stannite-type Cu2ZnGeTe4 / r²SCAN+rVV10 / crystallographic density Dx 6.01 g cm⁻³ / energy above the convex hull of competing phases 14 meV/atom / cohesive energy per atom 3.21 eV per atom [experimental value: density 6.067 g/cm³ (stannite, 300 K, X-ray)]